Crystal, Space group, System, Functional, Remark, Substitution energy E_sub [eV]
tetragonal V2Ru3Zn, P4/mmm, "Au_Ru center (next to 6 Ru and 8 V), 1 in every 12 substituted", PBEsol, -, 1.1
tetragonal SrCu2O4, I41/a, "Ni_Cu center, 1 in every 8 substituted", r²SCAN, -, -0.7
B3 beryllium sulfide, -, "C_Be center, 1 in every 27 substituted", PET-OMat-S (machine-learned potential), -, 7.0
monoclinic ScIn3S6, P21/m, "Y_Sc center, 1 in every 4 substituted", PET-OMat-S (machine-learned potential), -, -0.9
cubic Pt7Sn, Fm-3m, "Pd_Pt center (next to 12 Pt), 1 in every 28 substituted", PET-OMat-S (machine-learned potential), -, -0.1
tetragonal germanium disulfide, P42/nmc, "Ru_Ge center, 1 in every 8 substituted", rev-vdW-DF2, doubtful, 1.5
LaTiNbO6, C2, "N substituting for O (site 2 of 6), 1 in 24", AM05, doubtful: it includes the strain energy of another functional's geometry, 5.3
Ba3SiO5, I4/mcm, "Re substituting for Si, 1 in 4", PBEsol, -, 6.7
tetragonal MnPdNiAu, I-4m2, "Li_Ni center, 1 in every 8 substituted", PBEsol, -, -1.0
rhombohedral CoMnO3, R-3, "Fe_Mn center, 1 in every 8 substituted", r²SCAN, doubtful, 1.7
trigonal HfPt2SSe5, P3m1, "Te_Se center (site 5 of 5), 1 in every 20 substituted", rMS-RPBEl, doubtful: it includes the strain energy of another functional's geometry, 0.8
tetragonal ordered In0.6Ga0.4N, I-4m2, "O_N center (next to 4 Ga), 1 in every 25 substituted", HSE06, doubtful: it includes the strain energy of another functional's geometry, -1.9